DFT results

With r²SCAN, we obtain for a Zn atom (bonded to 5 O; 3.66 Å from the defect) at an O vacancy with one H 2.8 Å away (charge -1; as H on metal; the missing O was bonded to 2 Ga and 2 Zn; the metals nearest to the vacant site are Ga at 1.5 Å, Ga at 1.6 Å, Zn at 2.5 Å, Zn at 2.8 Å and Ga at 3.6 Å) in amorphous InGaZnO4 of low density (5.24 g/cm³) (remark: not checked against measurements; a learned potential made the glass; metals trap two of the electrons, and in HSE06 such forms are almost never as stable as charge +1; without the cell's charged background, about 0.2 eV higher per unit of positive charge; with the core hole its sign may differ) an initial-state Zn 1s core-level binding energy shift relative to the Zn average in the defect-free film of -0.50 eV and an initial-state Zn 1s core-level shift (CLS) from the same atom's binding energy in the pristine structure of -0.17 eV.
Calculations on N on O's site in MgO (Fm-3m) (net spin 1 μB at charge 0 and 0 μB at charge -1) with HISS (remark: such values missed their lab check) yield a vertical emission energy for radiative capture of an electron by the defect in charge state 0 of 3.25 eV and a vertical valence-band-to-defect transition energy, initial charge 0 of 4.56 eV.
With RPBE, we obtain for a single Mo adatom at an A step (with a square microfacet) of Os(0001) (remark: the same calculation in r2SCAN+rVV10 missed its lab check on metal adatoms) an adatom binding energy at the foot of the step, relative to the free atom (negative if bound) of -6.074 eV.
With RPBE//rev-vdW-DF2, we obtain for the reaction HCOOH* → COOH* + H* on Ru(0001) precovered with 1.9 chd per nm² (1.59 nm² cell, chd: 1,3-cyclohexadiene) (remark: not checked against measurements) an energy of reaction with all species adsorbed separately of -0.67 eV.
With r²SCAN+rVV10, we obtain for iPrOH adsorbed on hydroxylated monoclinic HfO2(001), with 7.6 bridging OH per nm² (coverage 0.95 per nm², intact) (remark: not checked against measurements) an adsorption energy (negative if bound) of -1.28 eV.
With PBEsol on rescaled r²SCAN geometries, we obtain for a free-standing 2.4 nm thick (111) film of Al2Sc (Fd-3m) (21 atomic layers, both faces Al-terminated and cut 1.64 Å above the next Sc layer) a density of states at the Fermi level of 0.624 states/(eV atom).
Calculations on the aqueous Si(OH)3-CH2SiH3 + HF reaction (Si-C cleavage, SiC or SiCO cluster model) (6 further explicit waters, etchant at 1 mol/L, dissociative path) with PBE0-D3(BJ)/SMD//B3LYP-D4 (remark: this method missed its lab check; the change with temperature is unreliable) yield a log10 of the Eyring rate constant per bond (s⁻¹) at 80 °C and 1 M etchant of -11.6.
Calculations on Ti on the B site (Ti_B) in cubic boron nitride (charge 0, spin 1/2, about D2d symmetry, nucleus: N with 3 B at 1.52 to 1.53 Å and 1 Ti at 1.85 Å, 1.85 Å from the atom with the most spin, mean of 4 alike) with r²SCAN on HSE06 geometries (remark: in a test radical the isotropic part was over 25% off the all-electron value) yield a ¹⁴N isotropic hyperfine coupling constant of -2.76 MHz and a dipolar hyperfine coupling T of ¹⁴N (A∥ = A_iso + 2T) of 0.52 MHz.
Calculations on gaseous WF6(thf)⁺ (doublet, in loosely held pieces, cation of: hexafluoro(tetrahydrofuran)tungsten) with ωB97X-D3(BJ) yield a zero-point vibrational energy of 3.543 eV.
Calculations on a Ga atom (bonded to 4 O; 3.88 Å from the defect) at an O vacancy (charge +2; the missing O was bonded to 1 In, 1 Ga and 1 Zn; nearest metals In at 2.2 Å, Ga at 2.5 Å, Zn at 2.7 Å, Zn at 2.7 Å and In at 3.5 Å) in amorphous InGaZnO_x (In/Ga/Zn molar ratio 3/2/1) with r²SCAN (remark: not checked against measurements; a learned potential made the glass; without the cell's charged background, about 0.2 eV higher per unit of positive charge; with the core hole its sign may differ) yield an initial-state Ga 1s core-level binding energy shift relative to the Ga average in the defect-free film of -0.08 eV and an initial-state Ga 1s core-level shift (CLS) from the same atom's binding energy in the pristine structure of -0.04 eV.
Calculations on one Ar atom in hydrogenated amorphous silicon carbonitride (a-SiCN:H, 21 at.% H, Si46N32C26H28 cell) (at one cell's bottleneck, in a ring of 10 Si, 6 C and 4 N atoms, centred 1.69 Å from the nearest atom of the undisturbed glass, closest contact Ar to H 2.24 Å) with rev-vdW-DF2 on r²SCAN+rVV10 geometries (remark: not checked against measurements; the glass is a bond-switching model) yield a permeation activation energy E_P (maximum along the most favorable pathway through the glass, measured from the free gas) of 0.90 eV and a migration barrier from the lowest-energy site to the highest saddle point on the most favorable path through the glass of 1.03 eV.
With r²SCAN, we obtain for Hf diffusion by exchange with a vacancy in OsAl (Pm-3m) (on Al's site, paired with a vacancy of Al) (remark: not checked against measurements; activation energies built on it missed their lab check) a 3D migration barrier of 4.47 eV and an E_saddle,max (solute hops) − E_min (solute–vacancy pair) of 4.47 eV.